With HSE06, we obtain for Be on Si's site next to interstitial H in 4H-SiC (P63mc) (on the quasi-cubic site of Si, net spin 1 μB at charge 0 and 0 μB at charge -1, in a metastable form at charge -1) an E(0/-) - E_VBM of 0.28 eV and an E_CBM - E(0/-) of 2.86 eV.

With DD-RSH-CAM, we obtain for Na_{Ga} in ZnInGaO₄ (IGZO) (R3m, #160) (remark: the host's gap may be too wide) an E(0/-) - E_VBM of 1.28 eV, an E_CBM - E(0/-) of 3.19 eV, an E(-/2-) - E_VBM of 2.79 eV and an E_CBM - E(-/2-) of 1.68 eV.

With LDA, we obtain for wurtzite GaN with Ca on 4.17% of the cation sites and Ta on 2.08% of the cation sites (stress-free, one quasi-random Ga45Ca2TaN48 cell, uniform polarization reversal through the layered hexagonal structure) (remark: the same calculation in r2SCAN+rVV10 missed its lab check; real films switch at far lower fields) a forward intrinsic coercive field (maximum-slope estimate from the switching path) of 37.0 MV/cm and a homogeneous-switching coercive field from the path's steepest slope, backward of 37.0 MV/cm.

With transition-state theory with Eckart tunneling on ωB97M-V//ωB97X-D3(BJ), we obtain for the gas-phase reaction WOCl₄ + HCOOH → WO(HCOO)Cl₃ + HCl (remark: this method missed its lab check on rates; overstated, as the saddle lies below the reactants) a log10 of the reaction efficiency k/k_coll at 100 °C in the high-pressure limit of -3.2, a log10 of the reaction efficiency k/k_coll at 200 °C in the high-pressure limit of -3.5, a log10 of the reaction efficiency k/k_coll at 300 °C in the high-pressure limit of -3.7 and a log10 of the reaction efficiency k/k_coll at 400 °C in the high-pressure limit of -3.8.

With HSE06, we obtain for oxygen vacancy near the a-HfO₂/a-SiO₂ interface (2.0 Å into the amorphous HfO2 from interface 1, total charge 0, reaction: among the atoms of the O vacancy + H2, a step that breaks Hf-H, Hf-O, Hf-H, Hf-O, Hf-O and Hf-H and forms Hf-O, Hf-H, Hf-O, Hf-O, Hf-O, Hf-O, Hf-H, Hf-H and O-Si) (remark: one path at one site in one model; may include a change elsewhere in the stack; not checked against measurements) a ΔEFS vs. neutral site + H₂(g) of -0.87 eV.

Calculations on the aqueous conversion of [CeCl(H2O)7]³⁺ (square antiprismatic, singlet) to [CeCl(H2O)8]³⁺ (tricapped trigonal prismatic, singlet) (balanced by liquid water) with PBE0-D3(BJ)/SMD//B3LYP-D4 with no outer waters (remark: not checked against measurements) yield a standard free energy change ΔG° at 25 °C of 4.2 kJ/mol.

With ωB97X-D3(BJ), we obtain for gaseous ZnMe2(py) (name: dimethyl(pyridine)zinc) a ZPE correction of 4.415 eV.

With rev-vdW-DF2, we obtain for CH₃Cl_ads → CH₃_ads + Cl_ads on silicon-terminated Mo₃Si(110) (remark: this method missed its lab check) an Ea from the adsorbed reactant of 0.93 eV and a transition-state energy referenced to the vapor-phase reactant of 0.41 eV.